With GFN1-xTB (tight binding), we obtain for Ge23Se (P1) (close pair) (remark: doubtful: the cells may differ in a second way, such as a distortion that only some of them made, so their differences needn't come from the stated change) a pair interaction energy (negative = attractive) of -1.413 eV.

Calculations on Cs4In2SeCl9 (Cm) (close pair) with DFT-PBEsol yield a pair interaction energy (negative = attractive) of -2.351 eV.

Calculations on Sn2Mg25Te27 (Imm2) (middle pair) with DFT-PBEsol yield a pair interaction energy (negative = attractive) of -0.050 eV.

Calculations on Al10Ga2SiAs5Sb6 (Cm) (far pair) with DFT-r2SCAN (remark: doubtful: the reference from which the result counts may be unsound) yield a pair interaction energy (negative = attractive) of 0.146 eV.

With mBEEF, we obtain for Ir8Nb2PbMg5 (P4/mmm) (far pair) (remark: doubtful: it includes the strain energy of another functional's geometry) a pair interaction energy (negative = attractive) of 0.725 eV.

Calculations on NiAl7Pd6Pt2La4 (C2) (close pair) with PET-MAD-S 1.6 (machine-learned potential) yield a pair interaction energy (negative = attractive) of -0.139 eV.

With DFT-HSE06, we obtain for ordered TiCuAl5.5Ga0.5 (P1) (close pair) (remark: doubtful: it includes the strain energy of another functional's geometry) a pair interaction energy (negative = attractive) of -0.168 eV.

Calculations on Ti2Hf2Pb4SeO11 (P1) (middle pair) with DFT-r2SCAN yield a pair interaction energy (negative = attractive) of -1.054 eV.

With DFT-r2SCAN, we obtain for Al12GeP7As2Sb2 (P1) (close pair) (remark: doubtful: the reference from which the result counts may be unsound) a pair interaction energy (negative = attractive) of -0.249 eV.

Calculations on BGe5N8 (P1) (far pair) with r2SCAN+D3(BJ)-ATM (remark: doubtful: the reference from which the result counts may be unsound) yield a pair interaction energy (negative = attractive) of -0.255 eV.

Calculations on ordered In0.125Al0.125Ga0.75Sb (Fmm2) (far pair) with MS0 (remark: doubtful: it includes the strain energy of another functional's geometry) yield a pair interaction energy (negative = attractive) of -0.002 eV.

Calculations on Sn2Zn2Cu4CSe7 (P1) (close pair) with PET-OMAD-S (machine-learned potential) yield a pair interaction energy (negative = attractive) of 0.171 eV.